crystal	case	functional	shortest C(adsorbate)-La(surface) bond length [Å]	shortest O(adsorbate)-La(surface) bond length [Å]	shortest H(adsorbate)-La(surface) bond length [Å]	shortest C(adsorbate)-O(surface) bond length [Å]	maximum change in Co–C bond length upon adsorption [Å]	maximum change in C–O bond length upon adsorption [Å]
dicobalt hexacarbonyl tert-butylacetylene adsorbed on bare hexagonal La2O3(0001)	adsorbed as the whole molecule, 0.83 per square nanometre	r²SCAN+rVV10	2.94	2.56	2.53	1.34	0.159	0.097